- SiHN(CH3)2* → N(CH3)2* + SiH* on the Si-terminated (10-11) surface of hexagonal MoSi2: RPBE//rev-vdW-DF2 (remark: not checked against measurements) reaction energy for separately adsorbed reactants and products -0.17 eV
- reaction CH3C* + O* → CH2C* + OH* on the Ru(10-11) surface: RPBE//rev-vdW-DF2 (remark: not checked against measurements) reaction energy for separately adsorbed reactants and products 0.81 eV